BaTi2InO6 [Cm] | SevenNet-l3i5 (machine-learned potential) (remark: without LO-TO splitting) | highest-frequency Γ mode without LO–TO splitting: 822 cm^-1
CdPbSSe [R3m] | DFT-PBEsol (remark: without LO-TO splitting) | highest-frequency Γ mode without LO–TO splitting: 203 cm^-1
MnRu2PtNi4 [P4/mmm] | DFT-PBEsol (remark: without LO-TO splitting) | highest-frequency Γ mode without LO–TO splitting: 253 cm^-1
Co3Zn4 [R-3m] | SevenNet-l3i5 (machine-learned potential) (remark: without LO-TO splitting) | highest-frequency Γ mode without LO–TO splitting: 261 cm^-1